DFT results

We ran r2SCAN on an O atom (bonded to 1 In, 2 Ga and 1 Zn; 2.78 Å from the defect) at an O vacancy holding one H (charge -1; as H on metal; the missing O was bonded to 2 Ga and 1 Zn; nearest metals Ga at 1.6 Å, Zn at 1.7 Å, Ga at 2.1 Å, Ga at 3.1 Å and Zn at 3.5 Å) in amorphous phase of InGaZnO4 (3 K/ps quench) (remark: such values missed their lab check; a learned potential made the glass; it may ionize in a larger cell; metals trap two of the electrons, and in HSE06 such forms are almost never as stable as charge +1) and found that its quadrupole coupling C_Q of ¹⁷O is 2.65 MHz and its field-gradient asymmetry η is 0.16.